Simulation summary

## amorphous In-Ga-Zn oxide (In:Ga:Zn = 5:1:6), O atom (bonded to 3 In at 2.07 to 2.16 Å), defect-free, quenched sample 6
LAK on r2SCAN geometries results
remark: such values missed their lab check; a learned potential made the glass
quadrupole coupling C_Q of ¹⁷O: 2.59 MHz